Calculated properties

hafnium zirconium oxide HfZrO₄ (No. 11)
functional: PBE
energy of formation: -3.5 eV per atom

ruthenium platinum nickel germanide RuPtNi₂Ge₄ (No. 6)
functional: PBE
remark: doubtful: it includes the strain energy of another functional's geometry
energy of formation: -0.3 eV per atom

intermetallic Ru₃Pt (No. 44)
functional: PET-MAD-S 1.6 (machine-learned potential)
energy of formation: 0.0 eV per atom

intermetallic Ag₃Au₃Sn₂ (No. 166)
functional: PBE
energy of formation: 0.0 eV per atom